Computed values

- Tl3CrU2S6 [C2/m]: r²SCAN+rVV10 volume 25.0 Å³/atom